DFT results

When vacancy-trapped phosphorus in copper [Fm-3m, #225] is calculated with r²SCAN (remark: not checked against measurements), the log₁₀(N_vac/N_host) for a trapped P fraction of 0.5 at T = 100 °C is -47.1, the log₁₀(N_vac/N_host) for a trapped P fraction of 0.5 at T = 400 °C is -26.0 and the log₁₀(N_vac/N_host) for a trapped P fraction of 0.5 at T = 800 °C is -16.2.